DFT results

Compound & Symmetry & Case & Functional & Remark & Result & observed \\
\hline
V2W5N7 & Amm2 & C substituting for N (site 7 of 7), 7.14% C & PBE & - & unit-cell edge length a 2.818 Å; b 2.855 Å; c 34.43 Å; ⟨d⟩ from the doped site to its 6 NNs 2.181 Å; volume change per atom 0.058 % & - \\
Ag2Sr & Imma & point defect La_Sr, 25% La & MS2 & - & near-Fermi-level density of states (DOS, window half-width ≈ 0.4 eV) 0.504 states/eV per atom & - \\
ordered CdSe0.25Te0.75 & Cm & - & PBE & - & enthalpy of formation -0.5 eV atom⁻¹ & - \\
cadmium chromium selenide & I41/amd & point defect Ti_Cr, 1 in 8 & r2SCAN & - & unit-cell edge length a 7.672 Å; c 10.82 Å; ⟨d⟩ from the doped site to its 6 NNs 2.607 Å; volume change per atom 0.881 % & - \\
low cristobalite (silica) & - & (110)-oriented surface, 10.5 Å film & LDA & - & surface energy 3.1 J m-2 & SiO2 (amorphous): mean surface energy 0.259 J/m² (296 K, surface in air, HF solution calorimetry) \\
MoGeSi & I4mm & (100)-oriented surface, 4.9 Å film & optB88-vdW & - & near-Fermi-level density of states (DOS, window half-width ≈ 0.2 eV) 0.554 states/eV per atom & - \\
Cd3SeTe2 & P3m1 & neutral Te vacancy (site 2 of 4), 36-atom cell, from the pure elements & PBEsol & - & E_f 2.4 eV & - \\
Ga2Al2Eu & I4/mmm & - & PET-OMat-S (machine-learned potential) & doubtful: the cell and its end members may not have kept one structure & mixing energy relative to EuGa4 and EuAl4 in the I4/mmm structure -53.52 meV atom⁻¹ & - \\
zirconium tetrabromide & P2/c & - & rVV10 & - & theoretical band gap 2.7 eV & - \\
Sb2S3 & Pnma & - & r2SCAN+D4 & doubtful: it includes the strain energy of another functional's geometry & enthalpy of formation -0.4 eV atom⁻¹ & formation enthalpy -0.2939 eV/atom (298 K) \\
Zn2MgO3 & P3m1 & neutral point defect V_Zn (site 4 of 4), 36-atom cell & PBE & doubtful: the moment doesn't fit the electron count, so bands are partly filled on this k-mesh & total magnetization of the cell 1.751 Bohr magnetons; largest local magnetic moment (spin contribution) 0.299 Bohr magnetons & - \\
InAuNiSn & P3m1 & - & r2SCAN & - & near-Fermi-level density of states (DOS, window half-width ≈ 0.2 eV) 0.474 states/eV per atom; average vF 8.035 10⁵ m/s & - \\